Q: What does optPBE-vdW give for a neutral Pd vacancy in Zr4CoPd (space group P4/mcc) (24-atom cell, from the pure elements) (remark: doubtful: it includes the strain energy of another functional's geometry)?
A: The formation energy E_f is 2.35 eV.

Task: estimate the r2SCAN+SOC result for an aluminum substitutional on tin (Al_{Sn}) (site 1 of 2) in CaRu4Sn6 (space group I-42m) (1/18 substitution) (remark: doubtful: it includes the strain energy of another functional's geometry).
Answer: substitution energy E_sub 0.31 eV

Task: estimate the PET-OMat-S (machine-learned potential) result for Ga substituting for Zr in rock-salt ZrC (space group Fm-3m) (1 in 16).
Answer: substitution energy E_sub 5.44 eV

Q: What does r2SCAN meta-GGA give for a neutral Cd-on-Ge antisite in Ag2CdGeTe4 (space group I-4) (32-atom cell, from the pure elements)?
A: The formation energy E_f is 0.09 eV.

Q: What does HSE06 hybrid DFT give for Ir3RhIn4 (space group I4/mmm)?
A: The density of states N(E) averaged over approximately E_F ± 0.2 eV is 0.351 states/eV per atom.

Task: estimate the EV93 result for the (11-20) surface of HgZn3S4 (space group P3m1) (9.6 Å film).
Answer: ionization potential (IP) 5.56 eV

Q: What does r2SCAN meta-GGA give for Au9CuAg2 (space group Cmmm)?
A: The E_f is -0.02 eV/atom.

Task: estimate the WC result for the neutral lanthanum self-interstitial (La_{i}) in LaPdBi2 (space group C2/m) (32-atom supercell, elemental reference states) (remark: doubtful: it includes the strain energy of another functional's geometry).
Answer: formation energy E_f 0.70 eV